{"formula": "CuAu-type copper indium ditelluride", "case": "hole transport", "xc": "r²SCAN + SOC", "remark": "The undoped crystal's own electrons and holes change the coefficient by 10 μV/K or more up to 10¹⁸ per cm³ at 300 K, up to 10¹⁹ at 600 K and up to 10²⁰ at 900 K, and the second set's often at heavier doping and lower temperature too. Those values, of which some even have their sign reversed, hang on the gap, and on giving electrons and holes the same relaxation time. r2SCAN usually makes a gap too narrow. HSE06 gives these bands a gap of 0.63 eV", "thermoelectric power (TEP) at 900 K with doping of 1e+18 per cubic centimetre [uV/K]": -107, "thermoelectric power (TEP) at 900 K with doping of 1e+19 per cubic centimetre [uV/K]": -5, "thermoelectric power (TEP) at 900 K with doping of 1e+20 per cubic centimetre [uV/K]": 208, "thermoelectric power (TEP) at 900 K with doping of 1e+21 per cubic centimetre [uV/K]": 101}
{"formula": "Na2S2O7", "sg": "P-1", "xc": "DFT-r2SCAN", "strongest IR peak position [1/cm]": 545, "integrated IR intensity (strongest peak) [km/mol]": 890, "sum of IR intensities [km/mol]": 4849, "highest polar longitudinal optical phonon frequency [1/cm]": 1348}
{"formula": "Ge4Se3S", "sg": "P-1", "xc": "DFT-r2SCAN", "slope of the VB edge energy vs. temperature at T = 300 K in a fixed cell [meV/K]": 0.07, "ZPR_v at fixed lattice constants [meV]": 25, "fixed-lattice ΔE_VBM(300 K) [meV]": 35}
{"formula": "Zr5Sb4", "sg": "P6_3/mcm", "xc": "DFT-r2SCAN", "mean force-constant self-term for Zr [N/m]": 126, "mean force-constant self-term for Sb [N/m]": 143}
{"formula": "CdCuAgGeSe4", "sg": "I-4", "case": "at a temperature of 300 K", "xc": "r²SCAN+rVV10", "lattice thermal conductivity κL in the a direction [W m⁻¹ K⁻¹]": 1.1, "lattice contribution to the b-axis thermal conductivity [W m⁻¹ K⁻¹]": 1.1, "κph ∥ c [W m⁻¹ K⁻¹]": 0.92}
{"formula": "Cd2OS", "sg": "Cmc2_1", "case": "at a temperature of 300 K", "xc": "DFT-r2SCAN", "lattice thermal conductivity κL in the a direction [W m⁻¹ K⁻¹]": 3.6, "lattice contribution to the b-axis thermal conductivity [W m⁻¹ K⁻¹]": 2.5, "κph ∥ c [W m⁻¹ K⁻¹]": 3.2}
{"formula": "V4SrNa2O12", "sg": "P4/nbm", "xc": "DFT-r2SCAN", "dω/dP of the highest-frequency phonon [cm-1/GPa]": 5.1, "mode gamma of the highest-energy phonon": 0.23, "minimum of −∂ln ωi/∂ln V over modes with ωi ≥ 50 cm-1": -0.13, "bulk modulus [GPa]": 44}
{"formula": "InZn3AgS5", "sg": "P1", "xc": "DFT-r2SCAN", "remark": "without LO-TO splitting", "maximum zone-center phonon frequency (no LO-TO splitting) [1/cm]": 346}
{"formula": "VCaNaO4", "sg": "Cmcm", "xc": "DFT-r2SCAN", "NN V–O separation [angstrom]": 1.68, "NN Na–O separation [angstrom]": 2.29, "NN Ca–O separation [angstrom]": 2.32}
{"formula": "Cu2O (dicopper oxide)", "sg": "Fd-3m", "xc": "DFT-r2SCAN", "highest polar longitudinal optical phonon frequency [1/cm]": 699}
{"formula": "KN3H8", "sg": "C222_1", "xc": "r²SCAN and r²SCAN+rVV10", "optical permittivity ε_opt": 2.49, "vibrational part of the static dielectric constant": 3.50, "index of refraction": 1.58, "double refraction": 0.121, "sub-bandgap reflectance": 0.050, "electronic dipole polarizability [Å³ per formula unit]": 8.44}
{"formula": "Sb4Te3", "sg": "R-3m", "xc": "HSE06 + SOC", "undoped electrical conductivity over relaxation time along the a axis at 300 K [×10¹⁸ per Ω m s]": 11, "undoped electrical conductivity over relaxation time along the a axis at 600 K [×10¹⁸ per Ω m s]": 11, "undoped electrical conductivity over relaxation time along the a axis at 900 K [×10¹⁸ per Ω m s]": 13}